First-principles data

## SrPtWO₆ in P312, #149
r2SCAN shifted to the HSE06 gap + SOC results
refractive index in the long-wavelength limit: 2.18
ion-clamped dielectric constant: 4.73
n at 589 nm: 2.27
optical anisotropy Δn in the long-wavelength limit: 0.241
refractive-index anisotropy at 589 nm: 0.288
Abbe number: 16

## Cs2KNp3S8 in R3m
r2SCAN+rVV10 shifted to the HSE06 gap results
refractive index in the long-wavelength limit: 2.37
ion-clamped dielectric constant: 5.61
n at 589 nm: 2.23
optical anisotropy Δn in the long-wavelength limit: 0.406
refractive-index anisotropy at 589 nm: 0.087
absorption threshold for vertical transitions at α = 1 μm⁻¹: 1.36 eV

## C₁₀H₁₆MnO₉S in P2₁, #4
r2SCAN+rVV10 shifted to the HSE06 gap results
refractive index in the long-wavelength limit: 1.68
ion-clamped dielectric constant: 2.81
n at 589 nm: 1.70
optical anisotropy Δn in the long-wavelength limit: 0.143
refractive-index anisotropy at 589 nm: 0.162
Abbe number: 37

## Sr₃HfGe₂O₉ in P-3m1, #164
r2SCAN shifted to the HSE06 gap results
refractive index in the long-wavelength limit: 1.94
ion-clamped dielectric constant: 3.78
n at 589 nm: 1.97
optical anisotropy Δn in the long-wavelength limit: 0.002
refractive-index anisotropy at 589 nm: 0.001
Abbe number: 46

## SbP₅O₁₄ in Pnma, #62
r2SCAN shifted to the HSE06 gap results
refractive index in the long-wavelength limit: 1.69
ion-clamped dielectric constant: 2.84
n at 589 nm: 1.71
optical anisotropy Δn in the long-wavelength limit: 0.013
refractive-index anisotropy at 589 nm: 0.014
Abbe number: 51

## CsKRhCl₆ in P312, #149
r2SCAN+rVV10 shifted to the HSE06 gap results
refractive index in the long-wavelength limit: 1.83
ion-clamped dielectric constant: 3.35
n at 589 nm: 2.15
optical anisotropy Δn in the long-wavelength limit: 0.020
refractive-index anisotropy at 589 nm: 0.436
absorption threshold for vertical transitions at α = 1 μm⁻¹: 1.64 eV

## CsFeBP₂O₈(OH) in P2₁/c, #14
r2SCAN+U shifted to the HSE06 gap results
refractive index in the long-wavelength limit: 1.65
ion-clamped dielectric constant: 2.72
n at 589 nm: 1.68
optical anisotropy Δn in the long-wavelength limit: 0.026
refractive-index anisotropy at 589 nm: 0.030
Abbe number: 34

## Rb₄TeS in P4/mmm, #123
r2SCAN+rVV10 shifted to the HSE06 gap results
refractive index in the long-wavelength limit: 1.83
ion-clamped dielectric constant: 3.36
n at 589 nm: 1.94
optical anisotropy Δn in the long-wavelength limit: 0.012
refractive-index anisotropy at 589 nm: 0.016
absorption threshold for vertical transitions at α = 1 μm⁻¹: 3.05 eV

## PdPtTeO₆ in P-31c, #163
r2SCAN shifted to the HSE06 gap results
refractive index in the long-wavelength limit: 2.48
ion-clamped dielectric constant: 6.15
n at 589 nm: 2.70
optical anisotropy Δn in the long-wavelength limit: 0.120
refractive-index anisotropy at 589 nm: 0.082
absorption threshold for vertical transitions at α = 1 μm⁻¹: 2.68 eV

## Te₆O₁₁Cl₂ in Cmcm, #63
r2SCAN+rVV10 shifted to the HSE06 gap results
refractive index in the long-wavelength limit: 2.22
ion-clamped dielectric constant: 4.93
n at 589 nm: 2.31
optical anisotropy Δn in the long-wavelength limit: 0.087
refractive-index anisotropy at 589 nm: 0.104
Abbe number: 19

## Cs₄Rb₂SbAs in P-6m2, #187
r2SCAN+rVV10 shifted to the HSE06 gap results
refractive index in the long-wavelength limit: 2.63
ion-clamped dielectric constant: 6.90
n at 589 nm: 2.55
optical anisotropy Δn in the long-wavelength limit: 0.068
refractive-index anisotropy at 589 nm: 1.217
absorption threshold for vertical transitions at α = 1 μm⁻¹: 0.91 eV

## NpI₂Br in C2/m, #12
r2SCAN+rVV10 shifted to the HSE06 gap results
refractive index in the long-wavelength limit: 2.06
ion-clamped dielectric constant: 4.24
n at 589 nm: 2.18
optical anisotropy Δn in the long-wavelength limit: 0.173
refractive-index anisotropy at 589 nm: 0.299
absorption threshold for vertical transitions at α = 1 μm⁻¹: 2.65 eV

## Sr₂TiSnO₆ in Fm-3m, #225
r2SCAN shifted to the HSE06 gap results
refractive index in the long-wavelength limit: 2.02
ion-clamped dielectric constant: 4.07
n at 589 nm: 2.06
Abbe number: 31
absorption threshold for vertical transitions at α = 1 μm⁻¹: 4.92 eV
calculated excess of the optical onset over the energy gap: 0.07 eV

## Ca4HoO(BO3)3 in Cm
r2SCAN shifted to the HSE06 gap results
refractive index in the long-wavelength limit: 1.71
ion-clamped dielectric constant: 2.92
n at 589 nm: 1.73
optical anisotropy Δn in the long-wavelength limit: 0.030
refractive-index anisotropy at 589 nm: 0.031
Abbe number: 60

## Fe₂CrBr₈ in Cm, #8
r2SCAN+U+rVV10 shifted to the HSE06 gap results
refractive index in the long-wavelength limit: 2.18
ion-clamped dielectric constant: 4.75
n at 589 nm: 2.29
optical anisotropy Δn in the long-wavelength limit: 0.249
refractive-index anisotropy at 589 nm: 0.595
absorption threshold for vertical transitions at α = 1 μm⁻¹: 1.50 eV

## Ba₂CeCu₂Se₅ in C2/m, #12
r2SCAN+rVV10 shifted to the HSE06 gap results
refractive index in the long-wavelength limit: 2.82
ion-clamped dielectric constant: 7.94
n at 589 nm: 2.80
optical anisotropy Δn in the long-wavelength limit: 0.440
refractive-index anisotropy at 589 nm: 0.187
absorption threshold for vertical transitions at α = 1 μm⁻¹: 1.32 eV

## Fr₂KBiF₆ in Fm-3m, #225
r2SCAN shifted to the HSE06 gap results
refractive index in the long-wavelength limit: 1.59
ion-clamped dielectric constant: 2.53
n at 589 nm: 1.61
Abbe number: 50
absorption threshold for vertical transitions at α = 1 μm⁻¹: 6.43 eV
calculated excess of the optical onset over the energy gap: 0.20 eV

## C₁₅H₁₃Cl₂N₅Zn in C2/c, #15
r2SCAN+rVV10 shifted to the HSE06 gap results
refractive index in the long-wavelength limit: 1.87
ion-clamped dielectric constant: 3.51
n at 589 nm: 1.96
optical anisotropy Δn in the long-wavelength limit: 0.391
refractive-index anisotropy at 589 nm: 0.479
Abbe number: 12

## CaIn2P2 in P63/mmc
r2SCAN shifted to the HSE06 gap results
refractive index in the long-wavelength limit: 3.17
ion-clamped dielectric constant: 10.0
n at 589 nm: 3.70
optical anisotropy Δn in the long-wavelength limit: 0.184
refractive-index anisotropy at 589 nm: 0.318
absorption threshold for vertical transitions at α = 1 μm⁻¹: 1.50 eV

## Ac₂AsH₃ in C2/m, #12
r2SCAN shifted to the HSE06 gap results
refractive index in the long-wavelength limit: 2.87
ion-clamped dielectric constant: 8.24
n at 589 nm: 3.60
optical anisotropy Δn in the long-wavelength limit: 0.071
refractive-index anisotropy at 589 nm: 0.468
absorption threshold for vertical transitions at α = 1 μm⁻¹: 1.92 eV

## VCoGe in F-43m
r2SCAN shifted to the HSE06 gap results
refractive index in the long-wavelength limit: 4.66
ion-clamped dielectric constant: 21.7
n at 589 nm: 7.60
absorption threshold for vertical transitions at α = 1 μm⁻¹: 2.13 eV
calculated excess of the optical onset over the energy gap: 0.52 eV
absorption threshold for vertical transitions at α = 10 μm⁻¹: 2.19 eV

## Sr₂CuO₂F₂ in I4/mmm, #139
r2SCAN shifted to the HSE06 gap results
refractive index in the long-wavelength limit: 1.89
ion-clamped dielectric constant: 3.57
n at 589 nm: 1.98
optical anisotropy Δn in the long-wavelength limit: 0.330
refractive-index anisotropy at 589 nm: 0.442
Abbe number: 11

## ScSeI in Pmmn, #59
r2SCAN+rVV10 shifted to the HSE06 gap results
refractive index in the long-wavelength limit: 2.49
ion-clamped dielectric constant: 6.19
n at 589 nm: 2.76
optical anisotropy Δn in the long-wavelength limit: 0.153
refractive-index anisotropy at 589 nm: 0.255
absorption threshold for vertical transitions at α = 1 μm⁻¹: 2.59 eV

## SnW₃(PO₄)₆ in P1, #1
r2SCAN+U shifted to the HSE06 gap results
refractive index in the long-wavelength limit: 1.87
ion-clamped dielectric constant: 3.48
n at 589 nm: 1.75
optical anisotropy Δn in the long-wavelength limit: 0.063
refractive-index anisotropy at 589 nm: 0.126
absorption threshold for vertical transitions at α = 1 μm⁻¹: 1.27 eV